- trigonal HgGeS (space group No. 156): r²SCAN and r²SCAN+rVV10 ordinary refractive index 3.487, refractive index for light polarized along the c axis 2.989
- tetragonal lutetium pyrogermanate: DFT (r2SCAN) ordinary refractive index 1.890, refractive index for light polarized along the c axis 1.880